Simulation summary

r2SCAN+rVV10 run on Y₄SiSbSe₂ (P2/m, no. 10) finished: shear modulus = 47.5 GPa, Young's modulus = 117 GPa, Poisson ratio = 0.23, density = 5.36 g/cm³, hydrostatic bulk modulus = 73.3 GPa, universal anisotropy index = 0.69